First-principles data

Ge₂SSe, atomically thin sheet, +1% in-plane biaxial strain
functional: HSE06@PBE
electron affinity (EA): 3.1 eV

magnesia [Fm3̄m], uniaxial strain ∥ [111]: +3%
functional: DFT-LDA
calculated band gap Eg: 4.7 eV
measured: unstrained MgO (Fm-3m): band gap 7.8 eV (direct)

Cd₃ZnSe₄ [Pm], uniaxial strain ∥ [100]: +0.8%
functional: HSE06@PBE
calculated band gap Eg: 1.5 eV

GeSb₂SeTe₃, atomically thin sheet
functional: GGA-PBEsol
a: 4.129 Å
average nearest-neighbor distance: 2.913 Å
vertical height h between the lowest and highest atoms: 10.63 Å
minimum first-shell distance around Se: 2.981 Å
longest Se–neighbour distance in the first coordination sphere: 2.986 Å